α-cristobalite SiO₂(101) surface with 4.9 single silanol groups per nm², band of the torsion of OH bonded to Si (one mode per cell) at the reacting site after the step O-HfBr3* + NH3 → O-HfBr2(NH2)* + HBr (earlier: HfBr4 binds at O-H and loses Br as HBr), in-plane cell area of 1.6 nm²
functional: PBEsol
remark: such values missed their lab check in r2SCAN+rVV10; another conformer than in r2SCAN+rVV10; the product may have lower forms
ω_harm: 945 cm^-1

clean (1̄11) face of HfO₂ in the monoclinic phase, C atom (bonded to 3 H and Al, and to Hf of the surface) of intact adsorbed AlMe2(OiPr), coverage 0.76 × 10¹⁴ cm⁻²
functional: PBEsol ΔSCF on r2SCAN+rVV10 geometries
remark: not checked against measurements
C 1s BE shift from the gas-phase DMAI value for C with bonds to 3 H and Al: -0.81 eV

zinc blende InP, B_In-Hᵢ, charge +1, C3v symmetry, atom: the defect's H, with 1 P as neighbours
functional: r2SCAN
single-atom spring constant k_max along the stiffest direction with all other atoms clamped: 19.6 eV/Å²
on-site force constant along the intermediate principal axis (all other atoms fixed): 1.12 eV/Å²
on-site force constant along the softest direction (all other atoms fixed): 1.11 eV/Å²
harmonic zero-point energy difference (H minus D): 61 meV

Ge3≡Ge• dangling bond near the GeO₂/Ge(001) interface, 0.9 Å into the Ge from interface 1, total charge 0, reaction: among the atoms of Ge• + NH3, a step that breaks Ge-Ge and N-H and forms Ge-H and Ge-N
functional: LC-ωPBE
remark: one path at one site in one model; an end point may not be fully relaxed; may include a change elsewhere in the stack; not checked against measurements
energy of the reaction-path starting point relative to the neutral dangling bond and NH₃ at infinite separation: -0.16 eV

amorphous mixed oxide of indium, gallium and zinc in the atomic proportions 1:4:1, 48 Ga atoms, quenched, defect-free, sample ID 8
functional: r2SCAN
remark: not checked against measurements; a learned potential made the glass
SD over atoms of the Ga 1s chemical shift (initial state): 0.22 eV
lowest Ga 1s core-electron binding energy (CEBE) shift from the site average in the initial-state picture: -0.56 eV
highest initial-state Ga 1s binding energy minus the mean for the same atoms: 0.48 eV

reaction C2H2* → 2 CH* on Si/Ti-terminated C54-TiSi2(131) (axes a < b < c)
functional: optB88-vdW//rev-vdW-DF2
remark: the same calculation in rev-vdW-DF2 missed its lab check
energy barrier for the surface reaction from the adsorbed initial state: 1.13 eV
TS energy vs. gas-phase reactant: -1.71 eV

alpha-Al₂O₃, Y_Al-Hᵢ, lowest-energy configuration for each charge state
functional: HSE06
remark: not checked against measurements
thermodynamic transition level ε(+1/-1) relative to the valence band maximum at a hydrostatic volumetric strain of -1.5%: 5.287 eV
thermodynamic transition level ε(+1/-1) relative to the valence band maximum at a hydrostatic volumetric strain of +1.5%: 5.233 eV
CTL (+1/-1) referenced to the valence band edge, -2% in-plane biaxial strain on (001): 5.306 eV
CTL (+1/-1) referenced to the valence band edge, +2% in-plane biaxial strain on (001): 5.008 eV
CTL (+1/-1) from the valence band edge at -1% strain, [100] uniaxial loading, most favourable orientation: 5.279 eV
CTL (+1/-1) from the valence band edge at +1% strain, [100] uniaxial loading, most favourable orientation: 5.225 eV

*CH₃CH₂I → *CH₂CH₂I + *H on Ir(111) predosed with iodine to 4.8 atoms nm⁻², in-plane cell area 1.03 nm²
functional: rev-vdW-DF2
remark: not checked against measurements
reaction energy for separately adsorbed reactants and products: 0.04 eV

the reaction MoBr4* → MoBr3* + Br* on Mo(110) precovered with 10.7 NH per nm², 1.12 nm² cell
functional: r2SCAN+rVV10//rev-vdW-DF2
remark: the same calculation in rev-vdW-DF2 missed its lab check on clean surfaces' barriers; the top lies below the separated reactants or products
TS energy vs. gas-phase reactant: -3.15 eV

Nd-doped layered hexagonal AlN (4.17% of cation sites, layers held flat), stress-free, Al₄₆Nd₂N₄₈ SQS supercell, one configuration
functional: PBEsol
remark: not checked against measurements
unit-cell dimension a: 3.335 Å
lattice constant c: 4.227 Å

MoS2, recoiling S atom, 2H polytype, bonded to 3 Mo, 150-atom cell at 0 K, at r2SCAN+rVV10's lattice, kicked about 3° off the line of one of its bonds, towards that neighbour, 3° from pointing at a bonded neighbour, 47° from the c axis, on a line that passes 0.1 Å from the Mo atom 2.4 Å ahead, one trajectory after a recoil of 24.8 eV
functional: r2SCAN molecular dynamics
time of maximum potential energy: 111.5 fs
distance between the recoiling atom and its original site at the time of maximum PE: 3.11 Å
minimum Mo–Mo distance reached in the cell: 2.49 Å
closest approach between any molybdenum atom and any sulfur atom in the cell: 1.49 Å
minimum S–S distance reached in the cell: 1.79 Å

β-Si₃N₄ [P6₃/m], O_N-Hᵢ, 3-coordinate N site, mean N–Si bond length 1.73 Å, spin-only moments 1 μB (charge -1) and 0 μB (charge -2), charge -2 in a higher-lying local minimum
functional: DD-r2SCAN
remark: one charge is never the lowest (negative U); the pair isn't bound at some charges
generalised configuration coordinate offset ΔQ between the -1 and -2 charge states: 2.62 amu^½ Å
largest atomic displacement between the -1 and -2 charge states: 0.28 Å